Within DFT (r2SCAN), Al2CaMg2N4 in Cm, no. 8 is found to have a lattice thermal conductivity in its best direction at 300 K by the Boltzmann equation in r2SCAN of 17.67 W/(m K).
O2PrRb in R-3m, no. 166 was studied in DFT (r2SCAN), where its lattice thermal conductivity in its best direction at 300 K by the Boltzmann equation in r2SCAN equals 6.61 W/(m K).
Ra3ZnO4 in R-3c was studied in DFT (r2SCAN), where its lattice thermal conductivity in its best direction at 300 K by the Boltzmann equation in r2SCAN equals 1.55 W/(m K).
Within DFT (r2SCAN), lutetium arsenate in I4_1/a, no. 88 is found to have a lattice thermal conductivity in its best direction at 300 K by the Boltzmann equation in r2SCAN of 10.41 W/(m K).
CaCdS4Zn2 in I-42m, no. 121 was studied in DFT (r2SCAN), where its lattice thermal conductivity in its best direction at 300 K by the Boltzmann equation in r2SCAN equals 4.97 W/(m K).
B2K3O12Ta3 in P-62m, no. 189 was studied in DFT (r2SCAN), where its lattice thermal conductivity in its best direction at 300 K by the Boltzmann equation in r2SCAN equals 4.20 W/(m K).
Within r²SCAN+rVV10, Bi2S2Te in Pnma, no. 62 (temperature: 300) is found to have a lattice thermal conductivity in its best direction at 300 K by the Boltzmann equation in r2SCAN of 1.95 W/(m K), a mean lattice thermal conductivity with one isotope of each element at 300 K by the Boltzmann equation in r2SCAN of 1.06 W/(m K), a share of the heat-carrying phonons' scattering that is by four-phonon collisions at 300 K by the Boltzmann equation in r2SCAN of 10.6 % and a free path beyond which half of the heat is carried at 300 K by the Boltzmann equation in r2SCAN of 15.9 nm.
CaGeMg3N4 in I4_1/a, no. 88 was studied in DFT (r2SCAN), where its lattice thermal conductivity in its best direction at 300 K by the Boltzmann equation in r2SCAN equals 4.66 W/(m K).